Calculated properties

When MgCdPbHgSe₄ (I-4) is calculated with B1WC (remark: doubtful: it includes the strain energy of another functional's geometry), the energy relative to the composition-weighted average of MgCd₂HgSe₄ and MgPb₂HgSe₄ in their I-42m forms is 3.429 meV per atom.
When Mo replacing W (Mo_W) in W₂Cr₂CN₃ (P-6m2) (x_Mo = 25%) is calculated with r²SCAN+rVV10, the near-Fermi-level density of states (DOS, window half-width ≈ 0.4 eV) is 0.551 states/eV per atom.